Calculated properties

DFT (r2SCAN) run on RbLi2Sb [R3m] finished: electron band mass = 0.23 mₑ
DFT (r2SCAN) run on trigonal CoBi2O6 [P-31m, trigonal], uniaxially strained by +1.6% along [0001] finished: magnetization M = 0.34 μB per atom
hybrid DFT (HSE06) run on orthorhombic Hf2PdSi2 [Immm, orthorhombic] finished: V/N = 16.5 Å3/atom
MACE-MPA-0 (machine-learned potential) run on trigonal In5AlAs2Sb4 [P3m1, trigonal], -2% (0001) biaxial strain finished: V/N = 31.8 Å3/atom
PET-OMAD-S+D3(BJ) (machine-learned potential) run on orthorhombic SrYAgTe3 [Cmcm, orthorhombic] (remark: without LO-TO splitting) finished: top zone-centre optical mode = 177 cm⁻¹
SevenNet-l3i5 (machine-learned potential) run on ScIn3S6 [R3] finished: lowest optical phonon frequency at Γ (imaginary shown as negative) = 54.09 cm⁻¹
DFT (r2SCAN) run on NaMoTl2F6 [Fm-3m], +2% biaxial strain in the (111) plane finished: magnetization M = 0.30 μB per atom
DFT-PBEsol run on triclinic ZnGa2STe3 [P1, triclinic] finished: V/N = 27.3 Å3/atom
DFT (r2SCAN) run on orthorhombic Ba2Zn3 [Immm, orthorhombic] finished: formation energy per atom = -0.21 eV atom⁻¹
DFT-PBEsol run on orthorhombic VZn5 [Cmmm, orthorhombic] (remark: without LO-TO splitting) finished: top zone-centre optical mode = 266 cm⁻¹
B3LYP run on monoclinic LuSe2 [C2/m, monoclinic] finished: calculated minimum vertical band gap = 2.827 eV
DFT-PBEsol run on hexagonal CoAl2 [P-62m, hexagonal] finished: K_0 = 149 GPa
r²SCAN+D3(BJ) run on tetragonal Pd5SnSe2 [I4/mmm, tetragonal], +3% (001) biaxial strain finished: cell length a = 4.099 angstrom, unit cell dimension c = 17.35 angstrom, mass per unit volume = 9.213 g/cm^3, average nearest-neighbour interatomic distance = 2.571 angstrom, shortest Pd–neighbor distance in the first coordination shell = 2.496 angstrom, maximum first-shell Pd–neighbour separation r_max = 2.899 angstrom
PET-OMat-S+D3(BJ) (machine-learned potential) run on ScI3 [R-3], +1.5% biaxial strain in the (0001) plane finished: strain energy = 2.294 meV atom⁻¹, average in-plane stress (tensile positive) = 0.624 GPa
DFT (r2SCAN) run on trigonal CsPbTlCl6 [P312, trigonal], -1% (11-20) biaxial strain finished: V/N = 37.8 Å3/atom
DFT-PBEsol run on tetragonal lithium zinc bromide [P-42m, tetragonal] finished: lowest optical phonon frequency at Γ (imaginary shown as negative) = 47.57 cm⁻¹, mean high-frequency relative permittivity = 3.173, zero-frequency electronic refractive index (directional average) = 1.781, extraordinary minus ordinary refractive index = 0.004
WC run on tetragonal TaNi [P4/nmm, tetragonal] finished: DOS near E_F (about ±0.2 eV) = 0.549 states/eV per atom, average Fermi velocity = 4.317 10⁵ m/s
r²SCAN+D3(BJ) run on hexagonal ordered Ge0.5Si0.5C [P-6m2, hexagonal], at a pressure of 3 GPa (remark: without LO-TO splitting) finished: top zone-centre optical mode = 960 cm⁻¹
SevenNet-l3i5 (machine-learned potential) run on tetragonal YCuInAl4 [P4/mmm, tetragonal] finished: isotropic shear modulus μ (Hill approximation) = 25.33 GPa, Young's modulus (Voigt–Reuss–Hill average) = 68.84 GPa, elastic constant C11 = 117.3 GPa, elastic constant C12 = 62.39 GPa, elastic constant C13 = 64.83 GPa, elastic constant C33 = 111.3 GPa
hybrid DFT (HSE06) run on Cd2Sn2As2PSb [C2] finished: electron band mass = 0.03 mₑ
HSE12 run on cubic VRh3 [Pm-3m, cubic] finished: DOS near E_F (about ±0.2 eV) = 0.338 states/eV per atom, average Fermi velocity = 7.011 10⁵ m/s
DFT-PBEsol run on BaNiSn2Ge [I4mm], on the lattice of SrNiSn2Ge finished: ρλ along the c-axis = 23.20 10⁻¹⁶ Ω m²
HISS run on LaPtBiO6 [P312] finished: V/N = 14.3 Å3/atom
r²SCAN+D3(BJ)+SOC run on hexagonal WTiRu6 [P-6m2, hexagonal] finished: V/N = 13.9 Å3/atom